4H-SiC, (C_Si–Al_Si) defect complex, 4H polytype, charge -1, on the Si site with 4 C at 1.88 to 1.89 Å, atom: Al with 4 C at 1.97 to 2.01 Å, part of the defect | r2SCAN | ground-state q_Bader(Al) 2.29 e
bare monoclinic-phase ZrO2 (-111) substrate, Al atom (bonded to 2 C and Cl, and to O of the surface) of intact adsorbed AlMe2Cl, adsorbed at a surface density of 0.75 × 10¹⁴ per cm² | r2SCAN on r2SCAN+rVV10 geometries | Bader atomic charge q(Al) in the electronic ground state 2.35 e | Al Bader charge (core-hole state, incl. hole charge) 2.50 e | Bader electron gain ΔN of the adsorbate in response to core ionization (overestimates the transferred charge) 0.22
chlorinated (0001) surface of α-Al2O3 carrying 5.1 terminal (singly bonded) Cl and 5.1 bridging OH per nm², surface Al atom (bonded to 5 O; 4.1 Å below the adsorbate-free surface's top heavy atom) beside the adsorbed product of the step O-H* + SiH(NMe2)3 → O-SiH(NMe2)2* + HNMe2, adsorbed at a surface density of 0.73 × 10¹⁴ per cm² | r2SCAN on r2SCAN+rVV10 geometries (remark: the product may have lower forms) | Bader atomic charge q(Al) in the electronic ground state 2.50 e | Al Bader charge (core-hole state, incl. hole charge) 2.95 e
AlN(10-10) (clean surface), surface Al atom (bonded to 3 N, and to O of the adsorbate; level with the adsorbate-free surface's top heavy atom; Al-N 1.87 to 1.90 Å, Al-adsorbate O 1.88 Å; one of 3 alike) beside intact adsorbed W(CO)6, adsorbed at a surface density of 1.08 × 10¹⁴ per cm² | r2SCAN on r2SCAN+rVV10 geometries (remark: at best metastable, as a reacted form is lower; a bond of the surface opens) | Bader atomic charge q(Al) in the electronic ground state 2.43 e | Al Bader charge (core-hole state, incl. hole charge) 2.71 e | peak-to-peak variation of the initial-state aluminum 2p3/2 shift among like atoms 0.64 eV
GaAs(110) (clean surface), Al atom (bonded to 3 C, and to As of the surface) of intact adsorbed AlEt3, adsorbed at a surface density of 0.74 × 10¹⁴ per cm² | r2SCAN on r2SCAN+rVV10 geometries (remark: partly dissociated, with a bond stretched by over 18%) | Bader atomic charge q(Al) in the electronic ground state 2.20 e | Al Bader charge (core-hole state, incl. hole charge) 1.88 e | Bader electron gain ΔN of the adsorbate in response to core ionization (overestimates the transferred charge) 0.64
bare Al(111) slab, surface Al atom (bonded to 6 Al, and to Cl of the adsorbate; 0.3 Å above the adsorbate-free surface's top heavy atom) beside the adsorbed product of the step AlCl3 → AlCl2* + Cl*, adsorbed at a surface density of 0.91 × 10¹⁴ per cm² | r2SCAN on r2SCAN+rVV10 geometries (remark: the product may have lower forms) | Bader atomic charge q(Al) in the electronic ground state 0.83 e | Al Bader charge (core-hole state, incl. hole charge) -0.43 e
iridium silicide IrSi (space group Pnma, no. 62), Al_Ir center | r2SCAN | Bader charge on Al 2.18 e | Al site moment, m(Al) 0 Bohr magnetons | V_rel 3.8 Å³ | closest Al-Si contact 2.50 Å | closest Al-Ir contact 2.63 Å
hydroxylated h-La2O3(0001) with 10.0 OH nm⁻², Al atom (in C4H10AlO; bonded to O and C, and to 2 O of the surface) of the adsorbed product of the step O-H* + AlMe2(OiPr) → O-AlMe(OiPr)* + CH4, adsorbed at a surface density of 0.83 × 10¹⁴ per cm² | r2SCAN on r2SCAN+rVV10 geometries (remark: one of several forms of this termination; the surface is metastable, as it has a lower form; the product may have lower forms; a little less sure, as it converged slowly) | Al Bader charge (core-hole state, incl. hole charge) 2.74 e | Bader electron gain ΔN of the adsorbate in response to core ionization (overestimates the transferred charge) 0.30
cubic Y2O3 (space group Ia-3), Al on Y's site next to F on O's site, charge -1, on the Y site with 6 O at 2.25 to 2.33 Å, atom: Al with 3 O at 1.82 to 1.86 Å and 3 Y at 2.96 to 3.02 Å, part of the defect | r2SCAN | ground-state q_Bader(Al) 1.39 e
bare Ta(110) slab, Al atom (in C5H12AlO; bonded to O and 2 C, and to 2 Ta of the surface) of reacted AlMe2(OiPr) (split into C5H12AlO (on Ta) and H (on Ta)), adsorbed at a surface density of 0.81 × 10¹⁴ per cm² | r2SCAN on r2SCAN+rVV10 geometries (remark: other products may be lower) | Bader atomic charge q(Al) in the electronic ground state 1.62 e | Al Bader charge (core-hole state, incl. hole charge) 1.17 e | Bader electron gain ΔN of the adsorbate in response to core ionization (overestimates the transferred charge) 1.12
amorphous SiO2 with 4.1 F atoms/nm², Al atom (bonded to 2 C and Cl, and to F of the surface) of intact adsorbed AlMe2Cl, adsorbed at a surface density of 0.69 × 10¹⁴ per cm² | r2SCAN on r2SCAN+rVV10 geometries (remark: one small patch, and a learned potential made the glass; the surface is metastable, as it has a lower form; at best metastable, as a reacted form is lower) | Bader atomic charge q(Al) in the electronic ground state 2.31 e | Al Bader charge (core-hole state, incl. hole charge) 2.40 e | Bader electron gain ΔN of the adsorbate in response to core ionization (overestimates the transferred charge) 0.08